First-principles data

SG4 predicts that a (10-10) slab of In<sub>3</sub>CuPd<sub>2</sub>La<sub>3</sub> (P-62m, #189) (19.7 Å film) has a workfunction of 2.63 eV.

r2SCAN+SOC gives a (010) slab of ordered Ta<sub>0.5</sub>Nb<sub>0.5</sub>W<sub>3</sub> (Imm2, #44) (4.5 Å film) a workfunction of 4.67 eV.

r²SCAN predicts that a (100) slab of Nb<sub>2</sub>HfSi<sub>2</sub> (P4/mbm, #127) (3.4 Å film) has a workfunction of 4.11 eV.

r²SCAN gives the (001) surface of Ir2NiO6 (P42/mnm) (18.5 Å film) (remark: doubtful) a workfunction of 5.70 eV.

GGA-PBEsol gives a Sb-for-Se substitution (Sb<sub>Se</sub>) (3-fold site) in a sheet of zirconium triselenide (8.33% Sb) (remark: doubtful: the cells may differ in a second way, such as a distortion that only some of them made, so their differences needn't come from the stated change) a workfunction of 5.21 eV.

MGGAC gives a (11-20) slab of InTi<sub>2</sub> (P6<sub>3</sub>/mmc, #194) (9.4 Å film) a workfunction of 4.58 eV.

LDA gives a sheet of Mo<sub>3</sub>Ta<sub>3</sub>S<sub>5</sub>NSe<sub>6</sub> (far pair) (remark: doubtful) a workfunction of 6.10 eV.

r²SCAN predicts that a (110) slab of Al<sub>2</sub>NiRu<sub>2</sub> (I4mm, #107) (8.3 Å film) has a workfunction of 4.90 eV.

TASK predicts that a (001) film of BiSnAu<sub>2</sub> (about 8 Å thick ({10-10} on the underlying hexagonal axes), with Sb for the outermost Bi) has a workfunction of 4.75 eV.

AM05 predicts that a (11-20) slab of ZnLaSi (P-6m2, #187) (4.2 Å film) has a workfunction of 2.73 eV.

GGA-PBEsol predicts that the (110) surface of La5AgIn4 (P4/mmm) (5.2 Å film) has a workfunction of 2.82 eV.

r²SCAN gives a (11-20) slab of Ni<sub>5</sub>Pt<sub>3</sub> (R3m, #160) (6.6 Å film) a workfunction of 4.75 eV.